DFT results

* cubic Al2Sn [No. 225]: PBE computed band gap 0.00 eV